Computed values

When hexagonal Ca6 Ga1 Sb2 [P-62m] is calculated with r2SCAN+rVV10, the calcium 3d density of states at the Fermi energy per eV per calcium atom is 0.28, the gallium 4s density of states at the Fermi energy per eV per gallium atom is 0.034, the gallium 4p density of states at the Fermi energy per eV per gallium atom is 0.083, the antimony 5s density of states at the Fermi energy per eV per antimony atom is 0.003 and the antimony 5p density of states at the Fermi energy per eV per antimony atom is 0.039.
When triclinic Mn2 O24 P6 V3 W1 [P1] is calculated with r2SCAN+U, the ΔH_f is -2.47 eV per atom.
We ran r2SCAN+rVV10 on CH4BaN6O4 [P-1] and found that its splitting of the top two valence bands is 0.06 eV.
When rhombohedral At1 Ba2 N1 [R-3m] is calculated with r2SCAN+rVV10, the volume is 32.3 Å^3/atom.
We ran r2SCAN+rVV10 on trigonal Ca1 Cl6 Dy1 K1 [P-31c] and found that its conduction-band effective mass parallel to the ab plane is 2.6 m₀ and its effective electron mass in the c direction is 8.4 m₀.
We ran r²SCAN on monoclinic Ag1 Cu3 [C2/c] and found that its density of states at the Fermi energy is 0.28 per eV per atom.
We ran r2SCAN+U on rhombohedral F6 Li2 Na1 V1 [R3] and found that its μ_0M is 0.21 T.
When rhombohedral As1 Hg1 Sb1 [R3m] is calculated with r2SCAN+rVV10, the elastic tensor component C11 is 59.5 GPa, the elastic tensor component C12 is 25.6 GPa, the elastic tensor component C13 is 14.0 GPa, the elastic tensor component C33 is 12.4 GPa, the elastic tensor component C44 is 9.0 GPa and the elastic tensor component C14 is 2.6 GPa.